Computed values

Crystal	System	Functional	Remark	Result
thermal atomic layer deposition of Mo on Mo(110) from Mo(PF3)6 and CH3CH(CH3)OH, with Mo(PF3)6 dosed first	doses: 10 Pa for 2 s then 100 Pa for 10 s, with 5 s purges	a mean-field microkinetic model on rev-vdW-DF2 (worse than guessing on published processes)	this model missed its lab check; no growth of Mo, with solid C favoured; that may be false, as this functional puts deposition too far uphill	net Mo growth per cycle (200 °C) 0.00 atoms/nm²
thermal ALD of MoSi2 by sequential MoCl5 and then SiH3Cl exposures on Mo/Si-terminated tetragonal-phase MoSi2(110)	doses: 10 Pa for 2 s then 100 Pa for 10 s, with 5 s purges	a mean-field microkinetic model on r²SCAN+rVV10//rev-vdW-DF2 (worse than guessing on published processes)	this model missed its lab check; some by-products' volatility is assumed; no growth of MoSi2; that may be false, as this functional puts deposition too far uphill; the amount may depend on the film's assumed reach	net Mo growth per cycle (100 °C) 0.00 atoms/nm²; net Si growth per cycle (100 °C) 0.00 atoms/nm²; net Mo growth per cycle (200 °C) 0.00 atoms/nm²; net Si growth per cycle (200 °C) 0.00 atoms/nm²; net Mo growth per cycle (300 °C) 0.00 atoms/nm²; net Si growth per cycle (300 °C) 0.00 atoms/nm²